Simulation summary

* Ru(0001)-(2×2) with 0.25 ML of O in hcp sites, N atom (bonded to 2 C and Sn; one of 2 alike) of intact adsorbed Sn(NMe2)4, 0.99 nm⁻² coverage: r2SCAN ΔSCF on r2SCAN+rVV10 geometries (remark: its lab check passed, but had no case like this; at best metastable, as a reacted form is lower; a bond of the surface opens) E<sub>B</sub>(N 1s) (E<sub>F</sub> = 0, calibrated to one experimental line) 397.05 eV